{"compound": "8-cation-layer α-Al2O3(0001) slab (corundum, R-3c) in vacuum", "system": "planes indexed using lattice constants 4.8, 4.8, 13.0 Å, after adsorption of 1 H2O on each face of the 20 Å² cell", "method": "one-shot HSE06 on r²SCAN+rVV10 orbitals and geometries", "remark": "this method missed its lab check; sensitive to the arrangement of H; the k-mesh can miss a band edge", "E_vac − E_VBM(bulk) averaged over both surfaces [eV]": 8.62}
{"compound": "TiO2 with a rutile-type crystal structure", "system": "(100) film strained 50% of the way to the lattice of RuO2, space group Pnn2", "method": "LDA", "remark": "not checked against measurements", "deformation energy vs. the unstressed lattice [meV per formula unit]": 26.8, "average in-plane stress (tensile positive) [GPa]": 4.5, "film in-plane strain set through the basal cell parameter (positive in tension) [%]": -1.33, "in-plane strain imposed via lattice parameter c (positive = tensile) [%]": 2.71}
{"compound": "gaseous NiCl(NH2)⁺", "system": "doublet, cation of: amidochloronickel", "method": "ωB97X-D3(BJ)", "remark": "a ground state's spin is unsure", "zero-point vibrational energy [eV]": 0.682, "harmonic wavenumber of the lowest-frequency vibration [cm⁻¹]": 30, "highest harmonic vibrational frequency [cm⁻¹]": 3527}
{"compound": "silicon (space group Fd-3m) with a substitutional lead concentration of 1.5×10²¹ atoms/cm³ (3.12 at.%)", "system": "periodically doped with neutral impurities, r2SCAN cell parameters from before doping, excluding SOC", "method": "HSE06 on r²SCAN geometries", "remark": "not checked against measurements", "rms electron–defect scattering matrix element of the dopant multiplied by supercell volume Ω, for q = 1.15 Å⁻¹ at 0.13 eV from the conduction band edge [eV Å³]": 31}
{"compound": "Al3Hf", "space_group": "I4/mmm", "system": "vacancy-mediated Al self-diffusion jump, Al(2b) → Al(4d) jump, d = 2.96 Å, fractional displacement (0, -0.5, 0.25), D0_22 structure", "method": "GGA-PBEsol", "remark": "not checked against measurements", "migration barrier [eV]": 0.74, "migration energy of the reverse jump, E_m,rev [eV]": 1.17}
{"compound": "bare non-crystalline InGaZnO4", "system": "O atom (in ClMoO2; bonded to Mo) of reacted MoO2Cl2 (split into ClMoO2 (on Ga and O) and Cl (on Zn)), adsorption density 0.86 nm⁻²", "method": "r²SCAN+rVV10", "remark": "one small patch, and a learned potential made the glass; other products may be lower", "interatomic distance between bonded O and Mo atoms [angstrom]": 1.67, "height relative to the topmost heavy atom of the surface before adsorption [angstrom]": 2.3}
{"compound": "initially bare wurtzite ZnO(10-10), after adsorbing 1.5 H per nm²", "system": "reaction H(g) → H(surface), 1.34 nm² cell", "method": "rev-vdW-DF2//r²SCAN+rVV10", "remark": "not checked against measurements", "coverage-averaged reaction energy, 0 → this coverage [eV]": -2.68}
{"compound": "defect complex of Ti_In and H near the interface of amorphous HfO2 on amorphous In2O3", "system": "z = 3.0 Å into amorphous In2O3, with z = 0 at interface 1", "method": "HISS", "remark": "one site in one model; not checked against measurements", "binding energy of H relative to a free H atom (positive if bound), charge state +2 before and after binding [eV]": 5.00, "H binding energy with E_F at the valence band edge of a-In2O3 (free-atom reference, positive = bound) [eV]": 5.94, "hydrogen binding energy (positive when bound, relative to the free atom) for a midgap Fermi level in amorphous In2O3 [eV]": 4.46, "binding energy of H relative to a free H atom (positive if bound), Fermi level at the CBM of amorphous In2O3 [eV]": 3.33}